gas-phase dissociation MgH(NEt2) → Mg(NEt2) + H | B2GP-PLYP-D3(BJ)//ωB97X-D3(BJ) (remark: not checked against measurements) | 0 K bond dissociation energy 2.92 eV
I-substituted H/4H-SiC(000-1) (one H atop each outermost C, 12.2 H per nm² replaced), 0.98 nm² cell | r²SCAN+rVV10 (remark: a rebuilt layer, which a real surface needn't reach; on the hexagonally stacked one of this polytype's two terraces) | mean net atomic charge (Bader) before modification, surface Si that gains 1 added I neighbors 2.91 e | average backbond length to C before the modification for surface Si bound to 1 of the added I (intact backbonds only) 1.878 Å | mean bond distance from surface Si carrying 1 added I to its back-bonded C neighbours, intact bonds, after modification 1.832 Å
HZO (HfZrO<sub>4</sub>) (space group Pc, monoclinic), vacancy–H complex (V<sub>O</sub>–H<sub>i</sub>), on the O site with 1 Hf + 2 Zr neighbours at a mean 2.11 Å, net spin 0 μB at charge -1 and 1 μB at charge -2, in a metastable form at charge -1 | DD-r²SCAN (remark: a lower electronic state was found; such values missed their lab check) | relaxation energy in charge state -1, from the equilibrium geometry of charge state -2 1.03 eV | Huang–Rhys S of the final charge state -1 after a vertical transition at the geometry of charge state -2 34 | accepting-mode phonon energy ħΩ for charge state -1, along the -1/-2 configuration coordinate 25 meV | relaxation energy in charge state -2, from the equilibrium geometry of charge state -1 0.90 eV | Huang–Rhys S of the final charge state -2 after a vertical transition at the geometry of charge state -1 27 | accepting-mode phonon energy ħΩ for charge state -2, along the -1/-2 configuration coordinate 26 meV
wurtzite GaN (space group P63mc), Ru on Ga's site, charge 0, spin 1/2, about Cs symmetry, nucleus: Ga with 4 N at 1.95 to 1.96 Å, 3.24 Å from the atom with the most spin, mean of 2 alike | HSE06 (remark: the isotropic part lacks core polarization) | smallest-magnitude principal value of the ⁶⁹Ga hyperfine tensor 40.9 MHz | intermediate-magnitude principal value of the ⁶⁹Ga hyperfine tensor 41.4 MHz | ⁶⁹Ga principal hyperfine coupling constant (largest in magnitude) 47.3 MHz
InAl3As4 (space group P-43m), interstitial Pd, an ordered alloy | DD-RSH-CAM (remark: a lower state may be missing; this method missed its lab check on levels) | zero-phonon line energy E<sub>ZPL</sub> for capture of an electron by the defect with charge +1 2.08 eV | lattice relaxation energy for electron capture by the +1 charge state 0.24 eV | peak emission energy E<sub>em</sub> for electron capture at charge +1 (if radiative) 1.85 eV | full width at half maximum of the emission band at 300 K for electron capture at charge +1 0.27 eV
reaction Mo(N(CH3)2)4* → Mo(CH3NCH2)(N(CH3)2)3* + H* on Si-terminated tetragonal MoSi2(112) | rev-vdW-DF2 (remark: this method missed its lab check) | transition-state level on the energy profile, with the gas-phase reactant as zero -1.94 eV
Si_C near the interface of 4H-SiC(11-20) capped with nitrided SiO<sub>2</sub>, 5.3 Å into the 4H-SiC from interface 2, at a site bonded to 4 Si | TASK (remark: one site in one model; the same calculation in HSE06 missed its lab check) | U_eff (q = +1) 0.48 eV
adsorbate-free (100) surface of Si<sub>0.5</sub>Ge<sub>0.5</sub> with p(2×2)-ordered tilted dimers, O atom (bonded to 2 Si of the surface) of reacted O2 (split into O (on Si) and O (on Ge and Si)), coverage 0.82 per nm² | r²SCAN ΔSCF on r²SCAN+rVV10 geometries (remark: not checked against measurements; one random arrangement of the alloy; other products may be lower) | E<sub>B</sub>(O 1s) − E<sub>B</sub>(O 1s of O bonded to 2 H in gas-phase H<sub>2</sub>O) -4.09 eV | initial-state component of the O 1s binding energy shift with respect to O coordinated by 2 H atoms in gaseous H<sub>2</sub>O 0.27 eV | screening contribution to the O 1s binding energy shift with respect to O bound to 2 H atoms in gaseous H<sub>2</sub>O -4.36 eV